Simulation summary

CuCaGeSi2 (I4mm)
functional: PET-OMat-S (machine-learned potential)
formation energy: -0.23 eV/atom

LaPtSn2Si (I4mm)
functional: r2SCAN meta-GGA
formation energy: -0.73 eV/atom

CaIn2O4 (Cmcm)
functional: rev-vdW-DF2
remark: doubtful: it includes the strain energy of another functional's geometry
formation energy: -2.18 eV/atom

HgCaAsCl (R-3m)
functional: r2SCAN+D3(BJ)
formation energy: -1.32 eV/atom

ordered In0.2Al0.8As0.4Sb0.6 (Cm)
functional: r2SCAN+rVV10
remark: doubtful: it includes the strain energy of another functional's geometry
formation energy: -0.33 eV/atom

GaAlIn2N3As (Cm)
functional: PET-MAD-S 1.6 (machine-learned potential)
formation energy: -0.32 eV/atom

PbMnAg2Se4 (I-42m)
functional: WC
remark: doubtful: it relaxed to a cell whose proportions differ from the given one's by over 8%
formation energy: -0.16 eV/atom

PbAlP (P3m1)
functional: DFT-LDA
remark: doubtful: it includes the strain energy of another functional's geometry
formation energy: -0.16 eV/atom

SnCoCu2S4 (I-42m)
functional: DFT (PBEsol)
remark: not the ground state
formation energy: -0.34 eV/atom

ZnSiPSb (Cc)
functional: r2SCAN meta-GGA
formation energy: -0.17 eV/atom

SrSbNO2 (Ima2)
functional: r2SCAN meta-GGA
formation energy: -1.51 eV/atom

sodalite-type Al6Ca4O13
functional: r2SCAN meta-GGA
formation energy: -3.28 eV/atom

TiPtRu2 (P4/mmm)
functional: DFT-LDA
formation energy: -0.48 eV/atom

Zn4MgAg (P-6)
functional: HSE06 hybrid DFT
formation energy: -0.08 eV/atom

LuCsSe2 (P-3m1)
functional: PET-OMat-S (machine-learned potential)
formation energy: -1.66 eV/atom

InSeS2 (P1)
functional: rVV10
formation energy: -0.33 eV/atom

PtRh2Cu (I-4m2)
functional: TM
formation energy: -0.04 eV/atom

Sn3ZrSe8 (R-3m)
functional: r2SCAN+rVV10
remark: doubtful: it includes the strain energy of another functional's geometry
formation energy: -0.67 eV/atom

VNb4TaC3 (P3m1)
functional: HSE06 hybrid DFT
remark: doubtful: it includes the strain energy of another functional's geometry
formation energy: -0.65 eV/atom

BiGaMg (F-43m)
functional: WC
formation energy: -0.04 eV/atom

GaZnTiMg (Pmmm)
functional: r2SCAN meta-GGA
formation energy: -0.29 eV/atom

GaInPdRu (Pmmm)
functional: DFT-LDA
remark: doubtful: it includes the strain energy of another functional's geometry
formation energy: -0.33 eV/atom

PdCs2F3Cl (Amm2)
functional: mBEEF
formation energy: -2.25 eV/atom

CaYPt2 (P4/mmm)
functional: DFT-LDA
formation energy: -1.08 eV/atom